Computed values

Crystal & Space group & System & Method & Remark & Lowest principal value of the elastic dipole (positive if it expands the crystal) (charge -3, Fermi level at the valence band top) [eV] & Middle principal value of the elastic dipole (positive if it expands the crystal) (charge -3, Fermi level at the valence band top) [eV] & Highest principal value of the elastic dipole (positive if it expands the crystal) (charge -3, Fermi level at the valence band top) [eV] \\
\hline
o-hafnium oxide & Pca2$_1$, no. 29 & ($\mathrm{Y_{Hf}}$ + $\mathrm{Si_{Hf}}$) complex, ground-state configuration in each charge state & DFT (r2SCAN) & the pair may not be bound; not checked against measurements & 18.7 & 20.8 & 29.8 \\